Task: estimate the r²SCAN+rVV10 result for restructured a-Al2O3 with F after substituting 2 F for each of 5.4 O atoms per nm² (A = 1.11 nm² per surface cell) (remark: a rebuilt layer, which a real surface needn't reach; one patch of a glass that a learned potential made).
Answer: lowest unoccupied level of the slab's upper half (relative to vacuum) -3.43 eV

Task: estimate the r²SCAN+rVV10 result for a restructured surface of fluorine-containing amorphous SiO2 following uptake of 4.1 HF per nm² (A = 1.45 nm² per surface cell) (remark: a rebuilt layer, which a real surface needn't reach; one patch of a glass that a learned potential made).
Answer: lowest unoccupied level of the slab's upper half (relative to vacuum) -2.48 eV